Simulation summary

We ran r²SCAN on Hf2N4ScZr (P2/m) and found that its unit-cell edge length a is 5.551 Å, its cell length b is 3.201 Å and its c is 5.557 Å.
We ran HSE06 on Br3Cs (Pnma) and found that its unit-cell edge length a is 10.34 Å, its cell length b is 6.807 Å and its c is 9.695 Å.
When Cu substituting for Ti in geikielite (MgTiO3) (R-3) (25% Cu) is calculated with r²SCAN, the unit-cell edge length a is 5.034 Å, the c is 13.86 Å, the average of the 6 shortest interatomic distances from the doping site is 1.956 Å and the ΔV_atom/V_atom is -0.909 %.
When IrMoO6Ru (P3m1) is calculated with r²SCAN, the unit-cell edge length a is 3.481 Å, the c is 8.306 Å, the crystal density is 9.246 g/cm^3, the mean nearest-neighbor separation is 2.076 Å and the shortest nearest-neighbor distance is 2.036 Å.
We ran r²SCAN on substitutional Ag on the Zn site (AgZn) in wurtzite TeZn (1 in 18) and found that its unit-cell edge length a is 4.316 Å, its c is 7.117 Å, its average of the 4 shortest interatomic distances from the doping site is 2.738 Å and its ΔV_atom/V_atom is 0.393 %.
We ran r²SCAN on AgCKO3 (Pcca) and found that its unit-cell edge length a is 5.685 Å, its cell length b is 10.30 Å and its c is 5.875 Å.
We ran r²SCAN on NH4At (P-43m) and found that its unit-cell edge length a is 4.437 Å.
We ran PBEsol on Fe4Mn (R-3m) and found that its unit-cell edge length a is 3.931 Å, its c is 12.05 Å, its crystal density is 8.597 g/cm^3, its mean nearest-neighbor separation is 2.405 Å and its shortest nearest-neighbor distance is 2.405 Å.